(V_O + F) near the interface of GaN(0001) with overlying Al2SiO5 (a-Al2SiO5/GaN(0001) Ga-face, interface 1, 0.8 Å into the a-Al2SiO5) was studied in DFT (r2SCAN) (remark: one site in one model; a lower structure may be missing; not checked against measurements), where its binding energy of F in the p-type limit (EF at the GaN VBM, free-atom reference, positive if bound) equals 4.48 eV and its Eb vs. free F atom (EF = Ev + Eg/2 in GaN, > 0 if bound) equals 5.66 eV. Within HISS, the F-decorated V_O near the interface between amorphous Al2O3 and the (-201) face of β-Ga2O3 (1.4 angstroms inside the Al2O3 (amorphous) from interface 1) (remark: one site in one model; a lower structure may be missing; not checked against measurements) is found to have a binding energy (positive if bound) relative to a free F atom (Fermi level at the VBM of β-Ga2O3) of 2.76 eV and a binding energy (positive if bound) relative to a free F atom (Fermi level at mid-gap of β-Ga2O3) of 5.44 eV. Within DFT (r2SCAN), an O vacancy with added F near the interface of orthorhombic Hf0.5Zr0.5O2(100) on amorphous Al2O3 (0.7 Å into the amorphous Al2O3 from interface 1) (remark: one site in one model; a lower structure may be missing; not checked against measurements) is found to have a binding energy (positive if bound) relative to a free F atom (Fermi level at the VBM of orthorhombic Hf0.5Zr0.5O2) of 3.49 eV and a binding energy (positive if bound) relative to a free F atom (Fermi level at mid-gap of orthorhombic Hf0.5Zr0.5O2) of 5.72 eV. an O dangling bond (backed by one Si) with added F near the interface of SiO2 on the polar faces of 4H-SiC (d = 3.3 Å into a-SiO2 from interface 1, 4H-SiC(0001) Si face / a-SiO2) was studied in hybrid DFT (HSE06) (remark: one site in one model; the site was built around H, so may be tight; a lower structure may be missing; the passivant doesn't stay bonded at the defect; the defect moves or rebonds away from this site; a nearby site is lower; a lower state of another sort isn't counted; its depth differs with its charge; not checked against measurements), where its energy gain on capture of a free F atom (positive if bound) without change of the charge state 0 equals 4.58 eV. a Ge dangling bond (backed by three Ge) with added F near the interface of SiO2 on Ge(001) (1.0 Å into the Ge from interface 2) was studied in hybrid DFT (HSE06) (remark: one site in one model; the site was built around H, so may be tight; a lower structure may be missing; not checked against measurements), where its energy gain on capture of a free F atom (positive if bound) without change of the charge state 0 equals 4.38 eV, its binding energy relative to an isolated F atom with the Fermi level at the Ge valence band maximum (positive = bound) equals 4.30 eV, its fluorine binding energy referenced to the free atom for a Fermi level in the middle of the germanium band gap (positive when bound) equals 3.97 eV and its Eb vs. free F atom (EF = EC of Ge, positive if bound) equals 3.64 eV. Within hybrid DFT (HSE06), an interfacial N dangling bond backed by three Al, with F added, in Al2O3/Al0.25Ga0.75N(0001) (Al2O3/Al0.25Ga0.75N interface 2, nitrogen-polar (000-1) orientation of the Al0.25Ga0.75N, 1.3 Å into the Al0.25Ga0.75N) (remark: one site in one model; the site was built around H, so may be tight; a lower structure may be missing; not checked against measurements) is found to have an energy gain on capture of a free F atom (positive if bound) without change of the charge state 0 of 2.30 eV and a binding energy of F in the p-type limit (EF at the Al0.25Ga0.75N VBM, free-atom reference, positive if bound) of 1.63 eV. Within DFT (r2SCAN), an N dangling bond (backed by three Ga) with added F near the interface of Al2O3 on GaN(0001) (1.2 Å into the GaN from interface 2, the N face, (000-1), of GaN against Al2O3) (remark: one site in one model; the site was built around H, so may be tight; a lower structure may be missing; the passivant doesn't stay bonded at the defect; the defect moves or rebonds away from this site; its depth differs with its charge; not checked against measurements) is found to have an energy gain on capture of a free F atom (positive if bound) without change of the charge state -1 of 3.37 eV, an Eb vs. free F atom (EF = Ev + Eg/2 in GaN, > 0 if bound) of 3.40 eV and a fluorine binding energy referenced to the isolated atom in the n-type limit (Fermi energy at the CBM of GaN, positive if favorable) of 4.58 eV. Within hybrid DFT (HSE06), a regular Si-Si bond with added F near the SiO2/Si(001) interface (model 2) (depth in Si = 1.9 Å, relative to interface 1) (remark: one site in one model; the passivant doesn't stay bonded at the defect; the defect moves or rebonds away from this site; its rebonding leaves an atom further out short of a bond; not checked against measurements) is found to have an Eb vs. free F atom (EF = EC of Si, positive if bound) of 3.90 eV. Within hybrid DFT (HSE06), a Ge dangling bond (backed by three Ge) with added F near the interface of GeO2 on Ge(001) (1.4 Å into the Ge from interface 2) (remark: one site in one model; the site was built around H, so may be tight; a lower structure may be missing; not checked against measurements) is found to have an energy gain on capture of a free F atom (positive if bound) without change of the charge state 0 of 4.11 eV, a binding energy relative to an isolated F atom with the Fermi level at the Ge valence band maximum (positive = bound) of 4.11 eV, a fluorine binding energy referenced to the free atom for a Fermi level in the middle of the germanium band gap (positive when bound) of 3.90 eV and an Eb vs. free F atom (EF = EC of Ge, positive if bound) of 3.57 eV. an F-decorated N dangling bond with two Si neighbours near the interface of Si3N4 on the polar surfaces of Al0.25Ga0.75N (3.3 Å inside a-Si3N4, from interface 1, the metal face (0001) of Al0.25Ga0.75N against Si3N4) was studied in DFT (r2SCAN) (remark: one site in one model; the site was built around H, so may be tight; a lower structure may be missing; a nearby site is lower; a lower state of another sort isn't counted; not checked against measurements), where its energy gain on capture of a free F atom (positive if bound) without change of the charge state 0 equals 2.50 eV and its binding energy of F in the p-type limit (EF at the Al0.25Ga0.75N VBM, free-atom reference, positive if bound) equals 2.50 eV. a nitrogen dangling bond with three Ga neighbours plus an added F atom, near the interface of SiO2 grown on the polar faces of GaN (SiO2/GaN interface 2, nitrogen-polar (000-1) orientation of the GaN, 1.1 Å into the GaN) was studied in hybrid DFT (HSE06) (remark: one site in one model; the site was built around H, so may be tight; a lower structure may be missing; the passivant doesn't stay bonded at the defect; the defect moves or rebonds away from this site; not checked against measurements), where its energy gain on capture of a free F atom (positive if bound) without change of the charge state -1 equals 1.74 eV and its fluorine binding energy referenced to the isolated atom in the n-type limit (Fermi energy at the CBM of GaN, positive if favorable) equals 2.71 eV. defect complex of N_O and F near the interface of amorphous HfO2 on amorphous In2O3 (0.6 angstroms inside the In2O3 (amorphous) from interface 1) was studied in HISS (remark: one site in one model; includes a wider rearrangement of the stack; an unsure charge correction; the defect moves or rebonds away from this site; its depth differs with its charge; not checked against measurements), where its binding energy Eb referenced to an isolated F atom, positive for a bound state, for the Fermi level at the valence band maximum of amorphous In2O3 equals 1.78 eV and its binding energy of F relative to a free F atom (positive if bound), Fermi level at midgap of amorphous In2O3 equals 3.26 eV. C on O's site with added F near the interface of amorphous HfO2 on amorphous InGaZnO4 (0.9 Å into the amorphous InGaZnO4 from interface 1) was studied in HISS (remark: one site in one model; not checked against measurements), where its energy gain on capture of a free F atom (positive if bound) without change of the charge state -1 equals 4.64 eV. Within HISS, an O vacancy with added F near the interface of monoclinic HfO2(001) on amorphous SiO2 (1.5 Å into the monoclinic HfO2 from interface 1) (remark: one site in one model; not checked against measurements) is found to have an energy gain on capture of a free F atom (positive if bound) without change of the charge state +1 of 7.48 eV, an energy gain on capture of a free F atom (positive if bound) without change of the charge state 0 of 6.27 eV, an energy gain on capture of a free F atom (positive if bound) without change of the charge state -1 of 6.90 eV and a binding energy (positive if bound) relative to a free F atom (Fermi level at the CBM of monoclinic HfO2) of 6.90 eV. an O vacancy with added F near the interface of Si4O5N2 on Si(001) (1.5 Å into the amorphous Si4O5N2 from interface 1) was studied in HISS (remark: one site in one model; the passivant doesn't stay bonded at the defect; its rebonding leaves an atom further out short of a bond; not checked against measurements), where its energy gain on capture of a free F atom (positive if bound) without change of the charge state 0 equals 3.80 eV. a V_N–F pair near the Si3N4/GaN heterointerface on the polar faces (a-Si3N4/GaN(0001) Ga-face, interface 1, 5.1 Å into the a-Si3N4) was studied in DFT (r2SCAN) (remark: one site in one model; includes a wider rearrangement of the stack; the carrier is trapped on other atoms nearby; not checked against measurements), where its energy gain on capture of a free F atom (positive if bound) without change of the charge state +2 equals 5.16 eV.